{"compound": "Co₃CuNi₂", "space_group": "P4/mmm, No. 123", "system": "with the lattice vectors of PtNi₂Co₃", "method": "HSE06 hybrid DFT", "remark": "doubtful: the cell isn't fully relaxed", "electronic density of states near the Fermi level (within about 0.2 eV) [states/eV per atom]": 0.430, "degree of spin polarisation around E_F [%]": -48.77, "max. atomic spin moment m_s [Bohr magnetons]": 2.268}
{"compound": "Nb₂RuTi₂", "space_group": "R3̄m, No. 166", "method": "LDA (VWN)", "electronic density of states near the Fermi level (within about 0.2 eV) [states/eV per atom]": 1.199}
{"compound": "MnSnTl", "space_group": "I4mm, No. 107", "method": "DFT (PBEsol)", "electronic density of states near the Fermi level (within about 0.2 eV) [states/eV per atom]": 0.710, "⟨v_F⟩ [10⁵ m/s]": 4.988, "degree of spin polarisation around E_F [%]": -34.77, "elastic constant C11 [GPa]": 78.45, "elastic constant C12 [GPa]": 41.63, "elastic constant C13 [GPa]": 44.05}
{"compound": "TaNbMoSi6", "space_group": "P2", "method": "AM05", "electronic density of states near the Fermi level (within about 0.2 eV) [states/eV per atom]": 0.332}
{"compound": "As₂Cu₂GeSiZr₂", "space_group": "P4̄m2, No. 115", "method": "WC", "electronic density of states near the Fermi level (within about 0.2 eV) [states/eV per atom]": 0.176}
{"compound": "In₂Sc₂Zr", "space_group": "I4/mmm, No. 139", "method": "TM", "electronic density of states near the Fermi level (within about 0.2 eV) [states/eV per atom]": 1.057}
{"compound": "CN₃Nb₂Zr₂", "space_group": "Cmmm, No. 65", "method": "DFT (PBEsol)", "electronic density of states near the Fermi level (within about 0.2 eV) [states/eV per atom]": 0.366, "shear modulus (VRH average) [GPa]": 167.7, "E_VRH [GPa]": 419.4, "VRH Poisson's ratio": 0.251, "longitudinal acoustic velocity (polycrystalline average) [km s⁻¹]": 8.080, "transverse wave speed c_T in a polycrystalline solid [km s⁻¹]": 4.661}
{"compound": "Si4C3Ge", "space_group": "P-43m", "method": "TASK", "electronic density of states near the Fermi level (within about 0.2 eV) [states/eV per atom]": 0.101}
{"compound": "Pd₃ScZn₂", "space_group": "P4/mmm, No. 123", "method": "BEEF-vdW", "electronic density of states near the Fermi level (within about 0.2 eV) [states/eV per atom]": 0.331}
{"compound": "CRhV₂", "space_group": "P6₃/mmc, No. 194", "method": "r2SCAN meta-GGA", "electronic density of states near the Fermi level (within about 0.2 eV) [states/eV per atom]": 0.737}
{"compound": "MgCu2Sn", "space_group": "Fm-3m", "method": "DFT (PBEsol)", "electronic density of states near the Fermi level (within about 0.2 eV) [states/eV per atom]": 0.276, "⟨v_F⟩ [10⁵ m/s]": 8.897, "elastic constant C11 [GPa]": 86.39, "elastic constant C12 [GPa]": 92.07, "elastic constant C44 [GPa]": 35.67}
{"compound": "ZrTiAl6", "space_group": "P4/mmm", "method": "DFT (PBEsol)", "remark": "doubtful", "electronic density of states near the Fermi level (within about 0.2 eV) [states/eV per atom]": 0.556}